formula & case & functional & remark & result \\
\hline
the aqueous oxidation of the Si-H bond of SiH3-H by H2O2 with NH3 & 3 further explicit waters, etchant at 1 mol/L, its parts already together, multistep oxidation & ωB97M-V/C-PCM//B3LYP-D4 & this method missed its lab check & Gibbs free energy of activation ΔG‡ at 25 °C for the greatest climb from the reactants or any previously reached minimum 114.5 kJ mol⁻¹; log10 k (Eyring, per bond, k in s⁻¹, 25 °C, 1 M preassociated etchant) -7.3 \\
splitting of Si(CH₃)₂(OH)–OSi(OH)₃ (a cluster mimicking low-k organosilica) at the Si–O bond by F⁻ in water & 3 further explicit waters, etchant at 1 mol/L, associative path & PBE0-D3(BJ)/SMD//B3LYP-D4 & this method missed its lab check & Gibbs free energy of activation ΔG‡ at 25 °C for the greatest climb from the reactants or any previously reached minimum 79.0 kJ mol⁻¹; log10 of the reaction rate per bond in 1/s from the Eyring equation at 25 °C with 1 M etchant -1.1 \\
the aqueous oxidation of the Ge-Ge bond of Ge(OGeH3)3-GeH3 (a cluster model of germanium under its native oxide) by H2O2 & 3 further explicit waters, etchant at 1 mol/L, multistep oxidation & PBE0-D3(BJ)/SMD//B3LYP-D4 & this method missed its lab check; ωB97M-V's barriers for Ge and SiGe are far above those from measured etch rates & Gibbs free energy of activation ΔG‡ at 25 °C for the greatest climb from the reactants or any previously reached minimum 108.9 kJ mol⁻¹; log10 of the reaction rate per bond in 1/s from the Eyring equation at 25 °C with 1 M etchant -6.3 \\
aqueous cleavage of the Si-O bond of Si(OSiH3)2(O⁻)-OSiH3 (a cluster model of SiO2 in an alkali) by HF2⁻ & 3 further explicit waters, etchant at 1 mol/L, associative path & r²SCAN-D4/SMD//B3LYP-D4 & this method missed its lab check; continuum solvation is poor at so high a charge & Gibbs free energy of activation ΔG‡ at 25 °C for the greatest climb from the reactants or any previously reached minimum 45.8 kJ mol⁻¹; log10 of the reaction rate per bond in 1/s from the Eyring equation at 25 °C with 1 M etchant 4.8 \\
reaction Si(OH)₃-OAl(OH)₂(H₂O) + H2O assisted by H₃PO₄ (aqueous Si–O cleavage, Al silicate cluster model) & 3 further explicit waters, etchant at 1 mol/L, an alternative to the lowest path found, associative path & ωB97M-V/C-PCM//B3LYP-D4 & this method missed its lab check; the metal has fewer neighbors than in many solids, so may react far more easily than its film; the metal may hold too few waters; forms with a further bridge, which can be much lower, were left out & Gibbs free energy of activation ΔG‡ at 25 °C for the greatest climb from the reactants or any previously reached minimum 79.5 kJ mol⁻¹ \\
aqueous cleavage of the Si-O bond of SiF3-OAl(OH)3⁻ (a cluster model of a silicate of Al) by F⁻ & 3 further explicit waters, etchant at 1 mol/L, associative path & r²SCAN-D4/SMD//B3LYP-D4 & this method missed its lab check; continuum solvation is poor at so high a charge; the metal has fewer neighbors than in many solids, so may react far more easily than its film; the metal may hold too few waters; forms with a further bridge, which can be much lower, were left out & Gibbs free energy of activation ΔG‡ at 25 °C for the greatest climb from the reactants or any previously reached minimum 37.1 kJ mol⁻¹; log10 of the reaction rate per bond in 1/s from the Eyring equation at 25 °C with 1 M etchant 6.3 \\
wet-etch step in which HBr in water breaks the Al-As bond of the AlAs cluster model Al(OH)₂(H₂O)-AsH₂ & 3 further explicit waters, etchant at 1 mol/L, its parts already together, an alternative to the lowest path found, a path on which the metal first binds the new group & r²SCAN-D4/SMD//B3LYP-D4 & this method missed its lab check; the metal has fewer neighbors than in many solids, so may react far more easily than its film; the metal may hold too few waters; ωB97M-V's barriers on metals are below measured ones & Gibbs free energy of activation ΔG‡ at 25 °C for the greatest climb from the reactants or any previously reached minimum 44.2 kJ mol⁻¹ \\
wet-etch step in which HF in water breaks the Ti-O bond of the TiO₂ cluster model Ti(OH)₂F-OTi(OH)₃ & 3 further explicit waters, etchant at 1 mol/L, an alternative to the lowest path found, a path on which the metal first binds the new group & ωB97M-V/SMD//B3LYP-D4 & this method missed its lab check; the metal has fewer neighbors than in many solids, so may react far more easily than its film; the metal may hold too few waters; ωB97M-V's barriers on metals are below measured ones; forms with a further bridge, which can be much lower, were left out & Gibbs free energy of activation ΔG‡ at 25 °C for the greatest climb from the reactants or any previously reached minimum 49.3 kJ mol⁻¹ \\
wet-etch step in which aqueous F⁻ together with NH₄⁺ breaks the Si-Ge bond of Si(GeH₃)₃-GeH₃ (cluster model for SiGe) & 3 further explicit waters, etchant at 1 mol/L, its parts already together, associative path & PBE0-D3(BJ)/SMD//B3LYP-D4 & this method missed its lab check; ωB97M-V's barriers for Ge and SiGe are far above those from measured etch rates & Gibbs free energy of activation ΔG‡ at 25 °C for the greatest climb from the reactants or any previously reached minimum 130.3 kJ mol⁻¹; log10 k (Eyring, per bond, k in s⁻¹, 25 °C, 1 M preassociated etchant) -10.0 \\
Si-H bond oxidation by H₂O₂ together with F⁻ in water, with the SiH₂(SiH₃)-H cluster representing silicon & 3 further explicit waters, etchant at 1 mol/L, its parts already together, multistep oxidation & LC-ωPBE-D3(BJ)/SMD//B3LYP-D4 & this method missed its lab check & Gibbs free energy of activation ΔG‡ at 25 °C for the greatest climb from the reactants or any previously reached minimum 148.1 kJ mol⁻¹; log10 k (Eyring, per bond, k in s⁻¹, 25 °C, 1 M preassociated etchant) -13.2 \\
Si–O bond rupture in Si(OH)₃-OH on reaction with H₃PO₄ in aqueous medium & no further explicit waters, etchant at 1 mol/L, associative path & r²SCAN-D4/SMD//B3LYP-D4 & this method missed its lab check & Gibbs free energy of activation ΔG‡ at 25 °C for the greatest climb from the reactants or any previously reached minimum 52.4 kJ mol⁻¹; log10 of the reaction rate per bond in 1/s from the Eyring equation at 25 °C with 1 M etchant 3.6 \\
aqueous reaction of HF with Si(NH₂)₃–NH₂ (a molecular model of silicon nitride) to cleave the Si–N linkage & 6 further explicit waters, etchant at 1 mol/L, associative path & ωB97M-V/SMD//B3LYP-D4 & this method missed its lab check; ωB97M-V's Si-N barriers are far below those from measured etch rates & Gibbs free energy of activation ΔG‡ at 25 °C for the greatest climb from the reactants or any previously reached minimum 25.0 kJ mol⁻¹; log10 of the reaction rate per bond in 1/s from the Eyring equation at 25 °C with 1 M etchant 8.4 \\
Ge–Si bond oxidation reaction between GeH(SiH₃)(OH)-SiH₃ (cluster representation of SiGe) and the aqueous H₂O₂/HF system & 3 further explicit waters, etchant at 1 mol/L, its parts already together, an alternative to the lowest path found, multistep oxidation & LC-ωPBE-D3(BJ)/SMD//B3LYP-D4 & this method missed its lab check; ωB97M-V's barriers for Ge and SiGe are far above those from measured etch rates & Gibbs free energy of activation ΔG‡ at 25 °C for the greatest climb from the reactants or any previously reached minimum 102.7 kJ mol⁻¹ \\
the aqueous cleavage of the Sn-N bond of SnF3-NHSn(OH)3 (a cluster model of the oxidised surface of a nitride of Sn) by OH⁻ & 3 further explicit waters, etchant at 1 mol/L, hydrolysis & ωB97M-V/SMD//B3LYP-D4 & this method missed its lab check; rough, as its top isn't a saddle; the metal has fewer neighbors than in many solids, so may react far more easily than its film; the metal may hold too few waters; ωB97M-V's barriers on metals are below measured ones; forms with a further bridge, which can be much lower, were left out & Gibbs free energy of activation ΔG‡ at 25 °C for the greatest climb from the reactants or any previously reached minimum 91.6 kJ mol⁻¹; log10 of the reaction rate per bond in 1/s from the Eyring equation at 25 °C with 1 M etchant -3.3 \\
reaction SiH(SiH₃)₂-SiH₃ + F⁻ (Si-Si cleavage, aqueous, Si cluster model) & 4 further explicit waters, etchant at 1 mol/L, associative path & ωB97M-V/SMD//B3LYP-D4 & this method missed its lab check & Gibbs free energy of activation ΔG‡ at 25 °C for the greatest climb from the reactants or any previously reached minimum 105.6 kJ mol⁻¹; log10 of the reaction rate per bond in 1/s from the Eyring equation at 25 °C with 1 M etchant -5.7; Eyring log(k2/M⁻¹ s⁻¹) per bond at 25 °C and infinite dilution -5.7 \\
OH⁻-mediated Si–O bond scission in aqueous SiF₃-OZr(OH)₃ (a molecular model of zirconium silicate) & 3 further explicit waters, etchant at 1 mol/L, an alternative to the lowest path found, associative path & PBE0-D3(BJ)/SMD//B3LYP-D4 & this method missed its lab check; the metal has fewer neighbors than in many solids, so may react far more easily than its film; the metal may hold too few waters; forms with a further bridge, which can be much lower, were left out & Gibbs free energy of activation ΔG‡ at 25 °C for the greatest climb from the reactants or any previously reached minimum 61.9 kJ mol⁻¹ \\
wet-etch step in which aqueous OH⁻ breaks the Si-Ge bond of the SiGe cluster model SiH₂(GeH₃)-GeH₃ & 1 further explicit water, etchant at 1 mol/L, associative path & ωB97M-V/C-PCM//B3LYP-D4 & this method missed its lab check; with so few waters the barrier may be far off; ωB97M-V's barriers for Ge and SiGe are far above those from measured etch rates & Gibbs free energy of activation ΔG‡ at 25 °C for the greatest climb from the reactants or any previously reached minimum 31.7 kJ mol⁻¹; log10 of the reaction rate per bond in 1/s from the Eyring equation at 25 °C with 1 M etchant 7.2 \\
the aqueous cleavage of the Si-O bond of SiF3-OSi(OH)3 (a cluster model of SiO2) by HF & no further explicit waters, etchant at 1 mol/L, associative path & LC-ωPBE-D3(BJ)/SMD//B3LYP-D4 & this method missed its lab check & Gibbs free energy of activation ΔG‡ at 25 °C for the greatest climb from the reactants or any previously reached minimum 101.6 kJ mol⁻¹; log10 of the reaction rate per bond in 1/s from the Eyring equation at 25 °C with 1 M etchant -5.0 \\
Si–O bond-breaking reaction of the SiO₂ model cluster Si(OSiH₃)(OH)₂-OH with HF and HCl in water & 3 further explicit waters, etchant at 1 mol/L, its parts already together, an alternative to the lowest path found, associative path & ωB97M-V/C-PCM//B3LYP-D4 & this method missed its lab check & Gibbs free energy of activation ΔG‡ at 25 °C for the greatest climb from the reactants or any previously reached minimum 58.5 kJ mol⁻¹ \\
the aqueous cleavage of the Ge-O bond of Ge(GeH3)(OH)2-OGeH3 (a cluster model of germanium's native oxide) by OH⁻ & 3 further explicit waters, etchant at 1 mol/L, associative path & ωB97M-V/SMD//B3LYP-D4 & this method missed its lab check & Gibbs free energy of activation ΔG‡ at 25 °C for the greatest climb from the reactants or any previously reached minimum 32.8 kJ mol⁻¹; log10 of the reaction rate per bond in 1/s from the Eyring equation at 25 °C with 1 M etchant 7.0; Eyring log(k2/M⁻¹ s⁻¹) per bond at 25 °C and infinite dilution 7.0 \\
the aqueous cleavage of the Si-O bond of SiF3-OSiH3 (a cluster model of SiO2) by H2O2 (keeping its O-O bond) & 3 further explicit waters, etchant at 1 mol/L, an alternative to the lowest path found, associative path & DLPNO-CCSD(T)/CBS//B3LYP-D4 plus ωB97M-V/SMD solvation & this method missed its lab check & Gibbs free energy of activation ΔG‡ at 25 °C for the greatest climb from the reactants or any previously reached minimum 80.0 kJ mol⁻¹ \\
wet-etch step in which aqueous HF₂⁻ breaks the Mo-O bond of the MoO₃ cluster model MoO₂(OH)-OMoO₂OH & 4 further explicit waters, etchant at 1 mol/L, a path on which the metal first binds the new group & r²SCAN-D4/SMD//B3LYP-D4 & this method missed its lab check; the metal has fewer neighbors than in many solids, so may react far more easily than its film; the metal may hold too few waters; ωB97M-V's barriers on metals are below measured ones; forms with a further bridge, which can be much lower, were left out & Gibbs free energy of activation ΔG‡ at 25 °C for the greatest climb from the reactants or any previously reached minimum 28.0 kJ mol⁻¹; log10 of the reaction rate per bond in 1/s from the Eyring equation at 25 °C with 1 M etchant 7.9 \\
HF₂⁻-mediated Si–O bond scission in aqueous SiF₃-OSn(OH)₃ (a molecular model of tin silicate) & 3 further explicit waters, etchant at 1 mol/L, a second alternative to the lowest path found, associative path & LC-ωPBE-D3(BJ)/SMD//B3LYP-D4 & this method missed its lab check; the metal has fewer neighbors than in many solids, so may react far more easily than its film; the metal may hold too few waters; forms with a further bridge, which can be much lower, were left out & Gibbs free energy of activation ΔG‡ at 25 °C for the greatest climb from the reactants or any previously reached minimum 48.7 kJ mol⁻¹ \\
cleavage of the Si–C bond in Si(OSiH₃)₂(OH)-CH₃, a molecular model of low-k organosilicate glass, by aqueous H₃PO₄ & 3 further explicit waters, etchant at 1 mol/L, an alternative to the lowest path found, associative path & ωB97M-V/SMD//B3LYP-D4 & this method missed its lab check & Gibbs free energy of activation ΔG‡ at 25 °C for the greatest climb from the reactants or any previously reached minimum 194.1 kJ mol⁻¹ \\